HfCuZn2 in Cmcm, #63 was studied in DFT (r2SCAN), where its Hf 5d orbital occupancy per atom equals 3.6, its centre of gravity of the occupied Hf 5d states with respect to the Fermi energy equals -2.08 eV, its Cu 3d orbital occupancy per atom equals 9.7, its centre of gravity of the occupied Cu 3d states with respect to the Fermi energy equals -3.46 eV, its Zn 3d orbital occupancy per atom equals 9.9 and its centre of gravity of the occupied Zn 3d states with respect to the Fermi energy equals -7.36 eV.
Within DFT (r2SCAN), Zr3Pt5 in P4/mmm is found to have a resistivity–mean free path product along the worst axis of 27.2 ×10⁻¹⁶ Ω m².
TmCr4Al8 in I4/mmm, #139 was studied in DFT (r2SCAN), where its average Bader volume per Tm atom equals 16.4 Å^3, its average Bader volume per Cr atom equals 16.8 Å^3 and its average Bader volume per Al atom equals 15.6 Å^3.
V4Rh5As5 in I-4, #82 was studied in DFT (r2SCAN), where its V/N equals 16.9 Å³ per atom.
C12H14N2O in P-1, #2 was studied in r2SCAN+rVV10, where its average QTAIM charge of C equals 0.23 e, its average QTAIM charge of H equals 0.07 e, its average QTAIM charge of O equals -1.19 e and its average QTAIM charge of N equals -1.26 e.
RbKCrS3 in C2/c, #15 was studied in r2SCAN+rVV10 shifted to the HSE06 gap, where its static refractive index n(0) equals 2.41, its high-frequency dielectric constant ε∞ equals 5.81, its index of refraction at 589 nm equals 2.64, its birefringence in the long-wavelength limit equals 0.387, its optical birefringence at 589 nm equals 0.854 and its threshold energy for direct absorption of 1 per micrometer equals 1.23 eV.
Within r2SCAN+rVV10, As3Se2 in R-3m, #166 is found to have a bare conduction-electron plasma energy Ep of 3.86 eV, a minimum principal-axis bare plasma energy ħω_p,min of 3.24 eV, a lowest volume plasmon energy Ep of 8.63 eV, a solar absorptance of an opaque sample of 54 %, a visible light transmittance of a 10 nm film of 25 % and a bandwidth of hyperbolic dispersion of 0.00 eV.
Mg30CdZnO32 in P4/mmm, #123 was studied in DFT (r2SCAN), where its cadmium electric field gradient (Vzz) equals 1.03 ×10²¹ V/m², its ηQ(Cd) equals 0.00, its zinc electric field gradient (Vzz) equals -5.10 ×10²¹ V/m², its ηQ(Zn) equals 0.00, its unsigned quadrupole coupling constant (QCC) of Zn equals 15.0 MHz and its highest NQR transition frequency for Zn equals 4.51 MHz.